Within r²SCAN, an O atom (bonded to 2 Ga and 1 Zn; 2.73 Å from the defect) at interstitial H (charge -1; as H on metal; nearest metals Ga at 1.5 Å, Ga at 2.5 Å, Ga at 2.6 Å, Zn at 3.2 Å and Ga at 3.4 Å) in InGaZnO4 (amorphous, low density, 5.53 g/cm³) (remark: such values missed their lab check; a learned potential made the glass; usually not the lowest form at this charge; includes a lasting rearrangement of the glass) is found to have a ¹⁷O quadrupole coupling constant (C_Q) of 5.28 MHz and an asymmetry parameter of the nuclear quadrupole interaction of 0.41.